{"formula": "Pd2In", "sg": "Pnma", "xc": "r2SCAN", "remark": "not checked against measurements", "percentage Pd s character of the projected density of states at the Fermi level [%]": 8, "PDOS_Pd-p(EF)/ΣPDOS(EF) [%]": 3, "percentage Pd d character of the projected density of states at the Fermi level [%]": 53, "percentage In s character of the projected density of states at the Fermi level [%]": 7, "PDOS_In-p(EF)/ΣPDOS(EF) [%]": 30}